First-principles data

HSE06 run on rhombohedral barium titanium oxide (space group R3m, no. 160), Si_O center (remark: this charge state isn't settled) finished: distance from the Si atom to its nearest neighbour, O (charge +6) = 1.67 Å, displacement of the Si atom from the lattice site (charge +6) = 1.97 Å, distance from the Si atom to its nearest neighbour, O (charge +4) = 1.63 Å, displacement of the Si atom from the lattice site (charge +4) = 1.57 Å, distance from the Si atom to its nearest neighbour, O (charge +2) = 1.70 Å, displacement of the Si atom from the lattice site (charge +2) = 1.06 Å